1. clean (10-10) surface of AlN, surface Al atom (bonded to 3 N, and to N of the adsorbate; 0.2 Å above the adsorbate-free surface's top heavy atom) beside the adsorbed product of the step SiH3(NiPr2) → SiH3* + NiPr2*, adsorbed at an areal density of 1.08/nm²: HSE06 ΔSCF on r2SCAN+rVV10 geometries (remark: its lab check passed, but had no case like this; its calibration, in a metal, may not carry over; the product may have lower forms) BE(Al 2p3/2) relative to E_vac of the surface prior to adsorption (single-line experimental calibration) 78.13 eV